Simulation summary

crystal & symmetry & theory & remark & formation energy referenced to the P3m1 phases of Mg2Hg2STe3 and Mg2Hg2SeTe3 [meV atom⁻¹] \\
\hline
Mg4Hg4SeSTe6 & Cm & HSE06 hybrid DFT & doubtful: it includes the strain energy of another functional's geometry & -0.097 \\